First-principles data

r²SCAN + spin-orbit coupling run on ScAs₃O₉ (Cc, no. 9), holes (remark: The holes are so heavy that they may hop rather than move in bands, which the calculation assumes) finished: thermopower S with 1e+18 carriers/cm³ at 300 K = 728 μV/K, thermopower S with 1e+19 carriers/cm³ at 300 K = 530 μV/K, thermopower S with 1e+20 carriers/cm³ at 300 K = 332 μV/K, thermopower S with 1e+21 carriers/cm³ at 300 K = 133 μV/K
HSE06 + spin-orbit coupling run on α-BiB₃O₆, electrons finished: thermopower S with 1e+18 carriers/cm³ at 600 K = -648 μV/K, thermopower S with 1e+19 carriers/cm³ at 600 K = -451 μV/K, thermopower S with 1e+20 carriers/cm³ at 600 K = -259 μV/K, thermopower S with 1e+21 carriers/cm³ at 600 K = -110 μV/K
DFT (r2SCAN) run on SnZn₂GeN₄ (I-4, no. 82) finished: average LO phonon energy = 78 meV
DFT (r2SCAN) run on NaP₄N₇ (C2/c, no. 15) finished: specific heat capacity at constant volume cV (T = 298 K) = 0.685 J g⁻¹ K⁻¹
r²SCAN + spin-orbit coupling run on alpha-Ga₂O₃ (R-3c, no. 167), holes finished: thermopower S with 1e+18 carriers/cm³ at 300 K = 730 μV/K, thermopower S with 1e+19 carriers/cm³ at 300 K = 532 μV/K, thermopower S with 1e+20 carriers/cm³ at 300 K = 335 μV/K, thermopower S with 1e+21 carriers/cm³ at 300 K = 151 μV/K
r²SCAN+U run on CrCaF₆ (R-3, no. 148) finished: average on-site IFC (Ca) = 135 N/m, average on-site IFC (Cr) = 611 N/m, average on-site IFC (F) = 130 N/m
HSE06 + spin-orbit coupling run on MoLiS₂ (P-1, no. 2) finished: 900 K conductivity-to-relaxation-time ratio (undoped) = 0.00079 ×10¹⁸ per Ω m s
hybrid DFT (HSE06) run on LaSb5O12 (R-3m) finished: high-frequency dielectric constant = 3.91, refractive index n = 1.98, birefringence = 0.027, reflectance R (hν < Eg) = 0.108, electronic polarizability αe = 30.0 Å³ per formula unit